Computed values

Formula  Space group  Case  Functional  Longest Ca–X distance (X = first-shell neighbor) [Å]  out-of-plane strain ε⊥ for the (001) orientation [%]
CrB-type CaSi  Cmcm, No. 63  +0.8% (001) biaxial strain  PBEsol  3.850  -0.354